Compound; System; Method; Remark; Dipolar ⁹³Nb hyperfine coupling T (A∥ = A_iso + 2T) [MHz]
baddeleyite (ZrO2); pair made of Nb substituting for Zr and Mg substituting for Zr, charge -2, spin 1/2, about C1 symmetry, nucleus: Nb with 7 O at 1.99 to 2.28 Å, part of the defect and with the most spin; HSE06; "transition-metal guests' couplings missed their lab check; the orbital term is left out, and may be large"; 103